When AgInTeS [I212121] (+2% uniaxial strain along [100], other dimensions held) is calculated with HSE06@PBE, the calculated E_gap is 1.03 eV.